formula, symmetry, method, formation energy per atom [eV per atom]
BaCu₂SnSeS₃, No. 40, DFT (r2SCAN), -0.94